DFT results

amorphous In-Ga-Zn-O (In:Ga:Zn = 2:2:1), O atom (bonded to 1 In and 2 Ga; 2.79 Å from the defect) at interstitial H (charge +1; as a hydroxyl; nearest metals In at 2.3 Å, Ga at 2.6 Å, In at 2.6 Å, In at 2.7 Å and Ga at 2.9 Å) by HSE06 on r2SCAN geometries (remark: such values missed their lab check; a learned potential made the glass) => quadrupole coupling C_Q of ¹⁷O 5.41 MHz
CH3CH2CH3/Ir(211) by r2SCAN+rVV10//rev-vdW-DF2 (remark: the same calculation in rev-vdW-DF2 missed its lab check on binding energies) => harmonic free energy of adsorption at 10 Pa (200 °C) 0.36 eV, harmonic free energy of adsorption at 10 Pa (300 °C) 0.59 eV, harmonic free energy of adsorption at 10 Pa (400 °C) 0.81 eV
fluorine substituting for oxygen in amorphous InGaZnO4, parent site O, CN = 3: Ga (1.86 Å), Zn (1.97 Å), In (2.21 Å) by HSE06 (relaxed in HSE06) (remark: a learned potential made the glass; not checked against measurements; one site in one model; includes a lasting rearrangement of the glass) => transition level below conduction band (+1/-1) -0.75 eV
O interstitial in amorphous In-Ga-O (In:Ga = 2:1), at a site where it rests at charge 0 as a peroxide ion, with O bonded to Ga at 2.14 Å, In at 2.24 Å, In at 2.44 Å, and O bonded to Ga at 2.05 Å, In at 2.23 Å, In at 2.40 Å, In at 2.63 Å by HSE06 (relaxed in HSE06) (remark: a learned potential made the glass; not checked against measurements, and a related check on crystals missed; the RPA puts such levels lower in energy; one site in one model) => transition level below conduction band (0/-2) 1.25 eV
(101) surface of α-cristobalite SiO2 with 4.9 fluorine atoms per square nanometer, etch step (*O)3SiF + HF(g) + NH3(g) → (*O)2SiF2 + *OH + NH3(g) (HF breaking the Si-O back bond, with NH3 as the proton's relay), cell area 1.63 nm² by r2SCAN+rVV10 (remark: the saddle covers only a later part of the step; charges from the smooth valence density) => Bader charge of the reacting O atom at the transition state -1.53 e, Bader charge of the reacting Si atom at the transition state 3.27 e, Bader charge of the reacting F atom at the transition state -0.84 e, Bader charge of the reacting N atom at the transition state -1.28 e
CuAu-type InGaAs2, In-on-As antisite defect, μ_tot(q = +1) = 1 μB, μ_tot(q = 0) = 0 μB by DD-r2SCAN (remark: from an extrapolated curve; such barriers missed their lab check, and real ones can be far lower) => classical capture barrier from the configuration-coordinate curves (hole capture at charge 0) 0.00 eV
wurtzite InN [P6_3mc], Sn at the In position, q = +1, defect density 1×10²⁰ cm⁻³, without phonon-carrier scattering by HSE06 (partly with r2SCAN force constants) + T-matrix and Boltzmann transport (remark: the same calculation in r2SCAN missed its lab check on dopants that give free carriers; the defect's scattering is probably a little low) => mean phonon-defect scattering rate (0.5 THz) 0.0025 ns⁻¹, mean phonon-defect scattering rate (1 THz) 0.039 ns⁻¹, mean phonon-defect scattering rate (1.5 THz) 0.19 ns⁻¹, mean phonon-defect scattering rate (2 THz) 0.63 ns⁻¹, mean phonon-defect scattering rate (3 THz) 6.4 ns⁻¹, mean phonon-defect scattering rate (4 THz) 8.7 ns⁻¹
antiferrodistortive SrTiO3, Sr vacancy, charge -1, spin 1/2, about C1 symmetry, nucleus: O with 2 Ti at 1.89 to 2.06 Å and 2 Sr at 2.64 to 2.74 Å, 2.71 Å from the atom with the most spin, mean of 2 alike by HSE06 (remark: this charge is never the stable one; some of the distortion may be the host's own) => isotropic ¹⁷O hyperfine coupling a -6.32 MHz, axial ¹⁷O hyperfine coupling b (A∥ = a + 2b) -7.12 MHz, quadrupole coupling eQVzz/h of ¹⁷O -1.34 MHz, field-gradient asymmetry η 0.85, net spin on the atom (in its Voronoi cell) 0.040 electrons, net s spin on the atom (in its PAW sphere) 0.001 electrons
gaseous i-C4H10, name: isobutane by r2SCAN-D4//ωB97X-D3(BJ) => adiabatic ionization energy 9.93 eV
electron-attachment-induced C2H4 loss from gas-phase Mo(C2H4)(CO)2 giving Mo(CO)2⁻ by ωB97M-V//ωB97X-D3(BJ) (remark: not checked against measurements) => thermochemical threshold energy at 0 K 0.77 eV
a free-standing (101) film of 8 cation layers cut from polar orthorhombic (Pca21) Hf0.5Zr0.5O2, polar axis c, Hf and Zr in alternate planes, with 1 × (O²⁻ added on the positive face and O²⁻ taken off on the negative face) per 37 Å² cell by r2SCAN on r2SCAN+rVV10 geometries (remark: not checked against measurements; includes the effect of the field from its faces' net charge; it may have no barrier to the lower form; only metastable) => excess energy per surface area (mean of both faces, relative to the crystal) 2.083 J/m², energy relative to the bulk monoclinic (P21/c) phase 652.8 meV per cation, energy change from the bare film (per pair of charges put on the faces, negative if favorable) 0.607 eV
RhAl [Pm-3m], one N atom captured by the Rh monovacancy, 4 Al and 1 Rh around the N atom, energy to form the vacancy counted, N2 gas as the N source, removed Rh placed in a pure Rh reservoir by RPBE on rescaled r2SCAN geometries (remark: not checked against measurements) => solution energy (without zero-point energy) 2.69 eV, solution energy (with zero-point energy from r2SCAN) 2.72 eV